First-principles data

Formula	Space group	Method	Remark	E<sub>f</sub> [eV per atom]
Fe1 Mn1 Pt2	Pmmm, no. 47	PBE	not the ground state; doubtful: it includes the strain energy of another functional's geometry	-0.25